Calculated properties

formula	symmetry	system	theory	remark	result
Ti2Sn	No. 189	-	HSE	-	theoretical band gap 0.00 eV
PtGe64	No. 166	rhodium in an interstitial position (Rh_i)	the study of a defect (r²SCAN, against HSE06's band edges)	-	defect formation enthalpy at mid-gap EF under the growth conditions most favourable to the defect 2.08 eV; interstitial formation energy at mid-gap (elemental reference) 0.82 eV
calcite-type VBO3	R-3c	-	r²SCAN+U+rVV10	-	bulk modulus B 210 GPa
MgCdZn2S4(110) surface	No. 121	-	HSE06, as a correction to r²SCAN+rVV10	from the mean of two faces 0.5 eV apart	HSE06-calculated ionization energy (IE) 6.86 eV; HSE06 electron affinity of the most stable surface 3.60 eV
KBiO2	No. 15	-	HSE	-	magnetic moment 0.00 μB/atom
Sn2SeBr2	R-3m	-	optB86b-vdW	-	volume 31.1 A^3/atom
K2MgGeTe4	No. 121	-	r²SCAN+rVV10	-	magnetic moment 0.00 μB/atom
Sr16Al24O48Se3Cl	No. 216	-	r²SCAN	-	magnetic moment 0.00 μB/atom
Sc4Ga2O	No. 139	-	r²SCAN	-	proportion of the equilibrium crystal habit covered by {001} faces 30.2 %
AgCuHgGeTe4(121) surface	No. 82	-	r²SCAN+rVV10	-	surface formation energy 0.46 J m-2
PrPdAl	P-62m	-	r²SCAN	-	formation energy per atom -0.82 eV atom⁻¹
Na6MgO4	No. 186	-	r²SCAN	-	magnetic moment 0.00 μB/atom
Th2HgC	No. 160	-	r²SCAN	-	density ρ 11.57 g/cm3; formation energy with respect to competing phases -2 meV per atom; cohesive energy of the solid 5.40 eV atom⁻¹; N(EF) 0.40 per eV per atom
LiSrAs	Pnma	-	the study of doping limits (r²SCAN, against HSE06's band edges)	-	n-type doping limit below the CBM -0.08 eV; p-type doping limit above the VBM -0.76 eV
HfW2O8	No. 15	-	HSE	-	theoretical band gap 5.02 eV
CoNiAl2	No. 123	-	r²SCAN	-	magnetic moment 0.18 μB/atom